Simulation summary

Crystal	Symmetry	Method	Result
cubic ZnBa2TeO6	Fm-3m, no. 225	r2SCAN	mean on site force constant (Ba) 124 N/m; mean on site force constant (Zn) 96 N/m; mean on site force constant (Te) 695 N/m; mean on site force constant (O) 170 N/m
Cu2C2N3H2Br2	C2/c	r2SCAN	mean on site force constant (Cu) 117 N/m; mean on site force constant (C) 875 N/m; mean on site force constant (N) 650 N/m; mean on site force constant (H) 236 N/m; mean on site force constant (Br) 63 N/m
rhombohedral Mo2NiBaO8	R-3, no. 148	r²SCAN+U	mean on site force constant (Ba) 54 N/m; mean on site force constant (Ni) 182 N/m; mean on site force constant (Mo) 946 N/m; mean on site force constant (O) 256 N/m
trigonal VCaLiF6	P312, no. 149	r²SCAN+U	mean on site force constant (Li) 53 N/m; mean on site force constant (Ca) 141 N/m; mean on site force constant (V) 427 N/m; mean on site force constant (F) 110 N/m
orthorhombic Sr2Si	-	r2SCAN	mean on site force constant (Sr) 57 N/m; mean on site force constant (Si) 62 N/m
tetragonal Mo2AgLaO8	I-4, no. 82	r2SCAN	mean on site force constant (Ag) 41 N/m; mean on site force constant (La) 159 N/m; mean on site force constant (Mo) 890 N/m; mean on site force constant (O) 234 N/m
monoclinic Al9Ir2	P21/c, no. 14	r2SCAN	mean on site force constant (Ir) 260 N/m; mean on site force constant (Al) 116 N/m
triclinic VAlO4	P-1, no. 2	r2SCAN	mean on site force constant (Al) 303 N/m; mean on site force constant (V) 812 N/m; mean on site force constant (O) 291 N/m